First-principles data

compound; symmetry; theory; ΔH_mix relative to Al2Ge2O7 (C2/c) and Ga2Ge2O7 (C2/c) [meV atom⁻¹]
Al3GaGe4O14; P1; r2SCAN; 1.558